## beta′-AgZn (space group Pm-3m)
PBEsol results
logarithmic mean energy of the phonons that couple: 9.1 meV
product of λ and the phonons' mean square energy: 56 meV²

## CaCuH (space group Cmcm)
PBEsol results
logarithmic mean energy of the phonons that couple: 12.9 meV
London penetration depth without defects: 61 nm
coherence length without defects: 4093 nm
product of λ and the phonons' mean square energy: 628 meV²

## RaAcAu3Pb (space group P3m1)
PBEsol results
logarithmic mean energy of the phonons that couple: 4.8 meV
London penetration depth without defects: 94 nm
coherence length without defects: 2361 nm
product of λ and the phonons' mean square energy: 19 meV²

## LiZrSiAs (space group P4/nmm)
PBEsol results
logarithmic mean energy of the phonons that couple: 26.5 meV
product of λ and the phonons' mean square energy: 183 meV²

## Pb4AsSe3 (space group R-3m)
PBEsol results
logarithmic mean energy of the phonons that couple: 8.3 meV
London penetration depth without defects: 83 nm
coherence length without defects: 98 nm
spread of the superconducting gap over the Fermi surface: 37 %
product of λ and the phonons' mean square energy: 84 meV²

## Ru2Pd2Be3 (space group I4/mmm)
PBEsol results
logarithmic mean energy of the phonons that couple: 25.4 meV
London penetration depth without defects: 56 nm
coherence length without defects: 202 nm
spread of the superconducting gap over the Fermi surface: 82 %
product of λ and the phonons' mean square energy: 438 meV²

## LaBi3 (space group Pm-3m)
PBEsol results
logarithmic mean energy of the phonons that couple: 6.0 meV
London penetration depth without defects: 41 nm
coherence length without defects: 257 nm
spread of the superconducting gap over the Fermi surface: 33 %
product of λ and the phonons' mean square energy: 43 meV²

## Ti2Cu2SiP (space group Pmc21)
r2SCAN results
logarithmic mean energy of the phonons that couple: 25.2 meV
product of λ and the phonons' mean square energy in r2SCAN: 252 meV²

## Hf2Ni (space group I4/mcm)
PBEsol results
logarithmic mean energy of the phonons that couple: 9.7 meV
London penetration depth without defects: 107 nm
coherence length without defects: 106 nm
spread of the superconducting gap over the Fermi surface: 60 %
product of λ and the phonons' mean square energy: 98 meV²

## ReO2I2 (space group I4/mmm)
PBEsol results
logarithmic mean energy of the phonons that couple: 10.0 meV
London penetration depth without defects: 65 nm
coherence length without defects: 74 nm
spread of the superconducting gap over the Fermi surface: 80 %
product of λ and the phonons' mean square energy: 595 meV²

## NaSnTe2 (space group R-3m)
PBEsol results
logarithmic mean energy of the phonons that couple: 7.5 meV
London penetration depth without defects: 74 nm
coherence length without defects: 868 nm
product of λ and the phonons' mean square energy: 42 meV²

## LaYRh6H2 (space group Fm-3m)
PBEsol results
logarithmic mean energy of the phonons that couple: 19.9 meV
London penetration depth without defects: 43 nm
coherence length without defects: 961 nm
spread of the superconducting gap over the Fermi surface: 121 %
product of λ and the phonons' mean square energy: 319 meV²

## SrAl2H2 (space group P-3m1)
PBEsol results
logarithmic mean energy of the phonons that couple: 22.2 meV
product of λ and the phonons' mean square energy: 160 meV²

## Ti6AuSb (space group Pm-3)
PBEsol results
logarithmic mean energy of the phonons that couple: 21.4 meV
London penetration depth without defects: 76 nm
coherence length without defects: 1115 nm
product of λ and the phonons' mean square energy: 215 meV²

## La2RhIn8 (space group P4/mmm)
PBEsol results
logarithmic mean energy of the phonons that couple: 10.6 meV
product of λ and the phonons' mean square energy: 48 meV²

## CuZnSb (space group F-43m)
PBEsol results
logarithmic mean energy of the phonons that couple: 9.3 meV
London penetration depth without defects: 38 nm
coherence length without defects: 3687 nm
product of λ and the phonons' mean square energy: 64 meV²

## MoGaGe (space group I4mm)
PBEsol results
logarithmic mean energy of the phonons that couple: 17.6 meV
London penetration depth without defects: 61 nm
coherence length without defects: 300 nm
spread of the superconducting gap over the Fermi surface: 52 %
product of λ and the phonons' mean square energy: 193 meV²

## Zr2Mo3Al (space group P63/mmc)
r2SCAN results
logarithmic mean energy of the phonons that couple: 18.2 meV
London penetration depth without defects in r2SCAN: 53 nm
coherence length without defects in r2SCAN: 154 nm
spread of the superconducting gap over the Fermi surface in r2SCAN: 75 %
product of λ and the phonons' mean square energy in r2SCAN: 234 meV²

## LiScIrAl (space group F-43m)
PBEsol results
logarithmic mean energy of the phonons that couple: 19.2 meV
London penetration depth without defects: 50 nm
coherence length without defects: 975 nm
product of λ and the phonons' mean square energy: 288 meV²

## LaThBe4Si4 (space group P4/mmm)
PBEsol results
logarithmic mean energy of the phonons that couple: 19.8 meV
London penetration depth without defects: 52 nm
coherence length without defects: 163 nm
spread of the superconducting gap over the Fermi surface: 59 %
product of λ and the phonons' mean square energy: 546 meV²

## LaAcTe (space group I4/mmm)
PBEsol results
logarithmic mean energy of the phonons that couple: 8.6 meV
London penetration depth without defects: 77 nm
coherence length without defects: 74 nm
spread of the superconducting gap over the Fermi surface: 75 %
product of λ and the phonons' mean square energy: 76 meV²

## NaLi4 (space group R-3m)
PBEsol results
logarithmic mean energy of the phonons that couple: 15.3 meV
product of λ and the phonons' mean square energy: 153 meV²

## PdCuBe2 (space group P4/mmm)
PBEsol results
logarithmic mean energy of the phonons that couple: 22.1 meV
London penetration depth without defects: 31 nm
coherence length without defects: 6260 nm
product of λ and the phonons' mean square energy: 378 meV²

## CaIrSn2 (space group Cmcm)
PBEsol results
logarithmic mean energy of the phonons that couple: 12.4 meV
product of λ and the phonons' mean square energy: 68 meV²

## Re3B2 (space group P-3m1)
PBEsol results
logarithmic mean energy of the phonons that couple: 17.3 meV
London penetration depth without defects: 43 nm
coherence length without defects: 92 nm
spread of the superconducting gap over the Fermi surface: 34 %
product of λ and the phonons' mean square energy: 481 meV²

## CuTe (space group P-3m1)
PBEsol results
logarithmic mean energy of the phonons that couple: 8.1 meV
London penetration depth without defects: 49 nm
coherence length without defects: 1675 nm
product of λ and the phonons' mean square energy: 59 meV²

## RaSr2Ca (space group P4/mmm)
PBEsol results
logarithmic mean energy of the phonons that couple: 4.5 meV
product of λ and the phonons' mean square energy: 7 meV²

## LiCuAs (space group P4/nmm)
PBEsol results
logarithmic mean energy of the phonons that couple: 16.9 meV
product of λ and the phonons' mean square energy: 134 meV²
thermodynamic critical field at 0 K: 0 mT

## PdBi2 (space group Pa-3)
PBEsol results
logarithmic mean energy of the phonons that couple: 6.9 meV
London penetration depth without defects: 61 nm
coherence length without defects: 1987 nm
product of λ and the phonons' mean square energy: 40 meV²

## ThRhP (space group I41md)
PBEsol results
logarithmic mean energy of the phonons that couple: 10.4 meV
London penetration depth without defects: 85 nm
coherence length without defects: 53 nm
spread of the superconducting gap over the Fermi surface: 62 %
product of λ and the phonons' mean square energy: 167 meV²

## rock salt ScS (space group Fm-3m)
PBEsol results
logarithmic mean energy of the phonons that couple: 18.1 meV
London penetration depth without defects: 38 nm
coherence length without defects: 100 nm
spread of the superconducting gap over the Fermi surface: 57 %
product of λ and the phonons' mean square energy: 329 meV²

## LiC (space group Cmcm)
PBEsol results
logarithmic mean energy of the phonons that couple: 54.1 meV
London penetration depth without defects: 38 nm
coherence length without defects: 89 nm
spread of the superconducting gap over the Fermi surface: 81 %
product of λ and the phonons' mean square energy: 2340 meV²